Simulation summary

amorphous InGaZnO4 surface model (OH coverage = 6.9 nm⁻²), loss peak (mostly the O-H stretch of weakly hydrogen-bonded OH bonded to two Zn) in the infrared difference spectrum (after less before, reacting groups only, field normal to the surface, 20 cm-1 line width) of the step O-H* + O-MoO2Cl* → (O)2MoO2* + HCl (earlier: MoO2Cl2 binds at O-H and loses Cl as HCl), cell area 1.2 nm²; r²SCAN+rVV10 (remark: not checked against measurements; one small patch, and a learned potential made the glass; the product may have lower forms); loss of infrared intensity per cell, expressed as that of a single line of equal height 39 km/mol
α-cristobalite SiO2(101) with a single-silanol density of 4.9 nm⁻², loss peak (mostly the O-H stretch of OH bonded to B) in the infrared difference spectrum (after less before, reacting groups only, field normal to the surface, 20 cm-1 line width) of the step B-O-H* + Hf(NMe2)4 → B-O-Hf(NMe2)3* + HNMe2 (earlier: BCl3 binds at O-H and loses Cl as HCl, then H2O replaces the grafted group's Cl with OH, releasing HCl (twice)), cell area 1.6 nm²; r²SCAN+rVV10 (remark: not checked against measurements; the product may have lower forms); loss of infrared intensity per cell, expressed as that of a single line of equal height 25 km/mol
otherwise H-covered Si(110), loss peak (mostly the Si-H stretch of SiH bonded to three Si) in the infrared difference spectrum (after less before, reacting groups only, field normal to the surface, 20 cm-1 line width) of the step SiH3CH3(g) → SiH2CH3* + H* (at two bonded surface atoms (bare Si and bare Si)), 1.3 nm² cell; r²SCAN+rVV10 (remark: not checked against measurements; the product may have lower forms); loss of infrared intensity per cell, expressed as that of a single line of equal height 5.4 km/mol